According to LDA, Ge substituting for Al (5-fold site) in Y3Ag3Al8 [C2/m] (1 in 16) has a density of states within about 0.4 eV of the Fermi level of 0.391 states/eV per atom.
At the r2SCAN+D3(BJ)-ATM level, tetragonal Ga4In3CdZn4 [I4mm] (remark: doubtful) shows an energy of mixing from ZnInGa and ZnCdGa in the P4/nmm structure of 3.679 meV/atom.
At the r²SCAN level, cubic AgScKFrCl6 [F-43m] (remark: doubtful: the cell and its end members may not have kept one structure) shows an energy of mixing from Fr2ScAgCl6 and K2ScAgCl6 in the Fm-3m structure of 2.970 meV/atom.
According to rVV10, a free-standing 2D crystal of orthorhombic MoTaTe4 [Pmn21] (2-layer stack) has a cleavage energy of 0.5 J/m2.
At the PBEsol level, the neutral point defect As_Ga (next to 2 As and 2 Sb) in monoclinic Al6Ga2As5Sb3 [Cm] (pure-element reservoirs, 32-atom supercell) shows a defect formation energy of 1.6 eV.
At the PET-OMat-S (machine-learned potential) level, the tetragonal NiCo3Mn4 (100) surface [I4/mmm] (4.0 Å thick film) shows a surface energy of 2.3 J/m2.
According to r2SCAN-L, cubic InPt4Eu [F-43m] has a density of states within about 0.4 eV of the Fermi level of 1.481 states/eV per atom, a spin polarisation near the Fermi level of 74.79 % and a largest spin moment on one atom of 6.398 μB.
At the r²SCAN level, the point defect P_O (site 3 of 3) in monoclinic Cr3NaO8 [C2/m] (substituted fraction x = 1/24) shows a net spin moment of the cell of 10 μB and a largest spin moment on one atom of 2.412 μB.